α-quartz silicon(IV) oxide (P3₂21, No. 154), Auᵢ diffusion, path: the lowest for long-range travel along one line, charge -1 by hybrid DFT (HSE06) (remark: a rival form or path lies close; not checked against measurements) -> lowest eigenvalue of the saddle-point elastic dipole tensor relative to the orientation-averaged ground state (positive for lattice expansion) -4.2 eV, second-largest eigenvalue of the migration dipole tensor P_sad − ⟨Pgs⟩, ground state averaged over its orientations, positive sign for dilation -0.9 eV, ΔP_max, largest principal elastic dipole of the transition state after subtracting the orientation-averaged ground-state dipole (positive for dilatation of the crystal) 2.6 eV
NH₂/NH-terminated amorphous Si₃N₄ (4.3 NH₂/nm², 4.3 NH/nm²), reaction N-H* + SiMe3(NMe2) → N-SiMe3* + HNMe2 (SiMe3(NMe2) = (dimethylamino)trimethylsilane), 1.16 nm² cell, gas at 10 Pa by transition-state theory on ωB97M-V//r2SCAN+rVV10 (remark: r2SCAN+rVV10 missed its lab check on sticking probabilities; its edge-sharing tetrahedra may be unusually reactive; one patch of a glass that a learned potential made; the slab has a lower form) -> Arrhenius activation energy of the reaction from the adsorbed state at 250 °C 1.41 eV, log10 of the rate constant from the adsorbed state in s⁻¹ at 250 °C -2.2, log10(k_−1/s⁻¹) for the reverse step at 250 °C -4.3, base-10 logarithm of the reactive sticking coefficient, 250 °C -13.5